Simulation summary

Formula	Space group	System	Theory	Remark	A_iso(¹⁷⁷Hf) [MHz]	Dipolar ¹⁷⁷Hf hyperfine coupling constant T (A∥ = a_iso + 2T) [MHz]
monoclinic HfO2	P21/c	interstitial O, charge +1, spin 1/2, about C1 symmetry, nucleus: Hf with 7 O at 2.05 to 2.26 Å, 3.22 Å from the atom with the most spin	DD-PBE0 on HSE06 geometries	the isotropic part lacks core polarization	-5.61	0.40